DFT results

PET-OMAD-S (machine-learned potential) gives Ta4Au (space group Fmmm) (-3% biaxial strain in the (010) plane, other dimensions held) (remark: without LO-TO splitting) a highest-frequency Γ mode without LO–TO splitting of 187 cm⁻¹.